Computed values

potassium neodymium tungsten oxide (KNdW2O8) in C2/m, monoclinic by r2SCAN meta-GGA => n(K 3p) per atom summed over filled states 6.0, occupied K 3p band center relative to the valence band maximum -10.99 eV, n(Nd 5d) per atom summed over filled states 1.1, occupied Nd 5d band center relative to the valence band maximum -2.85 eV, n(W 5d) per atom summed over filled states 3.1, occupied W 5d band center relative to the valence band maximum -3.82 eV